Simulation summary

ordered TaPbSe0.25S1.75 [Cm] | MACE-MPA-0 (machine-learned potential) | E_form -0.9 eV atom⁻¹
SrCaAuP [Cm] | r2SCAN+rVV10 | E_form -1.0 eV atom⁻¹
ordered Mo0.75W0.25Rh2 [Cm] | BEEF-vdW (remark: doubtful: it includes the strain energy of another functional's geometry) | E_form -0.2 eV atom⁻¹
CoNi3B4 [Cm] | RPA@r2SCAN | E_form -0.2 eV atom⁻¹